First-principles data

Within r2SCAN ΔSCF, Y on Sn's site in alpha-SnO (space group P4/nmm) (charge +1, atom: Sn with 4 O at 2.18 to 2.22 Å, 3.8 Å from the defect) (remark: such values missed their lab check, which had only other elements) is found to have a Sn 3d binding energy shift with respect to the pristine bulk of 0.32 eV, an initial-state term of ΔE_B(Sn 3d) (defective minus perfect crystal) of 0.34 eV and a final-state term of the Sn 3d CLS (referenced to the defect-free bulk) of -0.02 eV.